Simulation summary

Calculations on Ge₆SnC (Cm, #8) with PBE+D3 yield a DOS within ~0.4 eV of E_F of 0.104 states/eV per atom.
Calculations on Hf3Zr2N5 (R-3m) with DFT-LDA yield a DOS within ~0.4 eV of E_F of 0.304 states/eV per atom.
With r2SCAN meta-GGA, we obtain for Si substituting for Al (next to 6 Al and 6 Nb) in TiNbAlC (P6̄m2, #187) (sublattice concentration 1/8) a DOS within ~0.4 eV of E_F of 0.358 states/eV per atom.
Calculations on B₁₃C₂ (R3̄m, #166) with rSCAN yield a DOS within ~0.4 eV of E_F of 0.197 states/eV per atom.
With DFT-LDA, we obtain for a neutral Al monovacancy in Ti₄AlGeC₂ (P6̄m2, #187) (-1.2% biaxial strain in the (0001) plane of the ordered structure, 32-atom supercell) a DOS within ~0.4 eV of E_F of 0.530 states/eV per atom.
Calculations on La substituting for Ta in TaWS4 (P-6m2) (1 in 4) with PBE+D3(BJ) yield a DOS within ~0.4 eV of E_F of 0.289 states/eV per atom.
Calculations on Zr substituting for La in LaB₆ (Pm3̄m, #221) (sublattice concentration 1/4) with SCAN yield a DOS within ~0.4 eV of E_F of 0.130 states/eV per atom.
Calculations on MnSb (P63/mmc) with r2SCAN meta-GGA yield a DOS within ~0.4 eV of E_F of 0.419 states/eV per atom, a spin polarization near E_F of 6.41 % and a maximum local spin moment of 3.459 Bohr magnetons. As measured, MnSb (P63/mmc) has an ordered moment of 3.3 μB (powder, for Mn, 293 K, form factor extrapolated to H = 0, neutron diffraction).
With DFT (PBEsol), we obtain for neutral interstitial N in Hf₅ZrN₆ (P2/m, #10) (24-atom supercell) a DOS within ~0.4 eV of E_F of 0.247 states/eV per atom.
Calculations on AuCu₂Bi₃ (P3̄m1, #164) with DFT-LDA yield a DOS within ~0.4 eV of E_F of 0.430 states/eV per atom.
Calculations on CuO (P63mc) with DFT-LDA yield a DOS within ~0.4 eV of E_F of 1.097 states/eV per atom.
Calculations on ordered Ge₀.₂₅Sn₀.₃₇₅Si₀.₃₇₅ (R3m, #160) with SCAN yield a DOS within ~0.4 eV of E_F of 0.052 states/eV per atom.
Calculations on a neutral Si monovacancy (next to 1 Ge, 4 Si and 5 W) in ordered W₀.₇₅Mo₀.₂₅Ge₀.₂₅Si₁.₇₅ (I4mm, #107) (24-atom supercell) with DFT (PBEsol) yield a DOS within ~0.4 eV of E_F of 0.330 states/eV per atom.
Calculations on Cu substituting for Ni (site 2 of 2) in Ru3IrNi2Al6 (P4mm) (1 in 4) with DFT (PBEsol) (remark: doubtful: the average over energy may be far from the value at the Fermi level itself, and can even change the other way) yield a DOS within ~0.4 eV of E_F of 0.359 states/eV per atom.
With PW91, we obtain for HfSi (C2/c, #15) a DOS within ~0.4 eV of E_F of 0.312 states/eV per atom.
With DFT-LDA, we obtain for Bi substituting for Nb (site 1 of 2) in ordered NbW₀.₅Mo₀.₅S₄ (Pmm2, #25) (x_Bi = 25%) a DOS within ~0.4 eV of E_F of 0.417 states/eV per atom.
Calculations on a neutral N monovacancy (site 3 of 4) in Ti₃AlN₄ (P3m1, #156) (32-atom supercell) with DFT (PBE) yield a DOS within ~0.4 eV of E_F of 0.552 states/eV per atom.
With DFT-LDA, we obtain for Bi substituting for Sn in Zr₄CdSnC₂ (P6̄m2, #187) (sublattice concentration 1/4) a DOS within ~0.4 eV of E_F of 0.488 states/eV per atom.
Calculations on S substituting for N in TaNbVN₃ (P6̄, #174) (x_S = 16.7%) with r²SCAN+rVV10 yield a DOS within ~0.4 eV of E_F of 0.366 states/eV per atom.
With DFT-LDA, we obtain for Sb substituting for Pt in TiPtSe₄ (P3̄m1, #164) (sublattice concentration 1/6) (remark: doubtful: the average over energy may be far from the value at the Fermi level itself, and can even change the other way) a DOS within ~0.4 eV of E_F of 0.335 states/eV per atom.
Calculations on a neutral Si monovacancy (next to 2 Mo, 5 Si and 3 W) in ordered W₀.₇₅Mo₀.₂₅Si₂ (Pmmm, #47) (24-atom supercell) with r2SCAN meta-GGA yield a DOS within ~0.4 eV of E_F of 0.354 states/eV per atom.
Calculations on B substituting for Si in Si₄C₃Ge (P4̄3m, #215) (sublattice concentration 1/32) with DFT (PBEsol) (remark: doubtful) yield a DOS within ~0.4 eV of E_F of 0.162 states/eV per atom.
Calculations on Tc₂Al (I4/mmm, #139) with DFT (PBEsol) yield a DOS within ~0.4 eV of E_F of 0.484 states/eV per atom.
Calculations on LaPd₂Ga₃ (P6/mmm, #191) with r2SCAN meta-GGA yield a DOS within ~0.4 eV of E_F of 0.401 states/eV per atom.
Calculations on L12-ordered AgAu₃ with DFT-LDA yield a DOS within ~0.4 eV of E_F of 0.288 states/eV per atom.
Calculations on a neutral Cu vacancy in CuGaAl (F-43m) (24-atom cell) with PBE+D3 yield a DOS within ~0.4 eV of E_F of 0.308 states/eV per atom.
Calculations on a neutral Sb monovacancy in Ge₂InSbTe₅ (P3m1, #156) (36-atom supercell) with r2SCAN meta-GGA (remark: doubtful) yield a DOS within ~0.4 eV of E_F of 0.276 states/eV per atom.
With SCAN, we obtain for SiC (Cm, #8) (remark: doubtful) a DOS within ~0.4 eV of E_F of 0.117 states/eV per atom.
Calculations on TiCo (Pm3̄m, #221) with DFT (PBEsol) yield a DOS within ~0.4 eV of E_F of 1.060 states/eV per atom, a spin polarization near E_F of 15.09 % and a maximum local spin moment of 0.709 Bohr magnetons.
Calculations on PtCoO₂ delafossite with r2SCAN meta-GGA yield a DOS within ~0.4 eV of E_F of 0.174 states/eV per atom.
With DFT (PBEsol), we obtain for Mg substituting for Ti (site 1 of 2) in ordered Hf₀.₅Ti₀.₅Si₁.₅Ge₀.₅ (Cm, #8) (sublattice concentration 1/4) a DOS within ~0.4 eV of E_F of 0.257 states/eV per atom.
With DFT (PBE), we obtain for ordered Hf₀.₅Ti₀.₅S₀.₅Se₁.₅ (Pm, #6) a DOS within ~0.4 eV of E_F of 0.223 states/eV per atom.